Compound & Symmetry & System & Functional & Result \\
\hline
tetragonal IrAg$_2$F$_6$ & P4$_2$/mnm & 193Ir Mössbauer spectrum & r²SCAN & quadrupole splitting (Ir) -6.85 mm/s; field gradient Vzz (Ir) -44.2 ×10²¹ V/m²; field gradient's asymmetry (Ir) 0.19 \\
rhombohedral Ga$_3$Au$_6$La$_2$ & R-3c & 197Au Mössbauer spectrum & r²SCAN & quadrupole splitting (Au) 1.45 mm/s; field gradient Vzz (Au) 12.2 ×10²¹ V/m²; field gradient's asymmetry (Au) 0.88 \\